HISS run on an O vacancy near the interface of SiO2 on Si(001), 3.1 Å into the amorphous SiO2 from interface 2, at a site bonded to 2 Si, Fermi level at the VBM of Si, against O2 molecules (remark: one site in one model; not checked against measurements) finished: formation energy (charge 0) = 5.93 eV
PBEsol + Landauer transport run on O at the Σ5 (310)[001] symmetric tilt grain boundary in bcc Mo, interstitial, 1.27 solute atoms per nm² (remark: the same calculation in r2SCAN missed its lab check on pure metals' clean boundaries; may not be converged) finished: specific resistance added to the clean boundary's = 0.113 fΩ m², specific resistance = 0.750 fΩ m², mean electron reflection probability = 48.7 %, Landauer conductance per area = 0.6494 ×10¹⁵ S/m²
optB88-vdW//rev-vdW-DF2 run on SiBr4 on the Si-terminated C49-TiSi2(021) surface (a < c < b) (remark: the same calculation in rev-vdW-DF2 missed its lab check on binding energies) finished: harmonic free energy of adsorption at 10 Pa (200 °C) = 0.71 eV, harmonic free energy of adsorption at 10 Pa (300 °C) = 0.96 eV, harmonic free energy of adsorption at 10 Pa (400 °C) = 1.21 eV
r2SCAN+rVV10//rev-vdW-DF2 run on reaction SiHI* → SiI* + H* on Si-terminated ZrSi2(021) (axes c < a < b) (remark: not checked against measurements) finished: reaction energy (each species adsorbed separately) = -0.67 eV
r2SCAN ΔSCF on HSE06 geometries run on SiO2 on the polar faces of GaN, Si atom (bonded to 3 O at 1.61 to 1.65 Å and 1 Si at 2.42 Å; 1.4 Å from the defect's centre; 5.1 Å into the amorphous SiO2 from the interface at the Ga face (0001) of GaN) at an O vacancy (charge 0; 4.4 Å into the amorphous SiO2 from the interface at the Ga face (0001) of GaN) in a stack (remark: atoms' shifts narrowly missed their lab check; one small model of the interface; the frozen core made Si's shifts 12% too large in test molecules) finished: core-level Si 2p binding-energy shift (relative to the mean line inside the amorphous SiO2 without the defect) = -0.74 eV
r2SCAN on r2SCAN+rVV10 geometries run on low-k organosilicate glass (SiCOH) with a 1:1 CH3:Si ratio (Si22C22O33H66 supercell), reaction Si-O + H2 → Si-H + H-O of one molecule with one Si-O bond, at one 1.63 Å bond picked for a low transition state, with the attacked Si bonded to 3 O and 1 C, and the leaving O to 2 Si at an angle of 132° to the bond (remark: barely checked against measurements; the glass is a bond-switching model; probably about 0.2 eV too low, to judge by coupled cluster on molecules) finished: transition-state energy (relative to the free gas and the empty glass) = 2.53 eV, activation barrier (from the molecule's lowest state beside the bond) = 2.56 eV
HSE06 run on bixbyite In2O3 (Ia-3), Ti_In-V_In, in its lowest form at each charge (remark: not checked against measurements) finished: relaxation volume (charge -2, Fermi level at the valence band top) = -1.3 Å³, relaxation volume (charge -2, Fermi level at the conduction band bottom) = -13.1 Å³, slope of the formation energy with tensile biaxial strain in the (001) plane (charge -2, Fermi level at the valence band top, minimum over orientations) = -37 meV/%, slope of the formation energy with tensile biaxial strain in the (001) plane (charge -2, Fermi level at the valence band top, maximum over orientations) = 49 meV/%, slope of the formation energy with tensile strain under uniaxial stress along [110] (charge -2, Fermi level at the valence band top, minimum over orientations) = -24 meV/%, slope of the formation energy with tensile strain under uniaxial stress along [110] (charge -2, Fermi level at the valence band top, maximum over orientations) = 40 meV/%
transition-state theory on ωB97M-V//PBE0-D3(BJ) run on gas-phase reaction Zr(NMe2)4 + NH3 → Zr(NH2)(NMe2)3 + HNMe2 (remark: not checked against measurements; the barrier from the reactants' complex may be much higher) finished: log10 of the rate per molecule in s⁻¹ under 100 Pa of the co-reactant (200 °C) = 0.3, log10 of the rate per molecule in s⁻¹ under 100 Pa of the co-reactant (300 °C) = 0.6, log10 of the rate per molecule in s⁻¹ under 100 Pa of the co-reactant (400 °C) = 0.9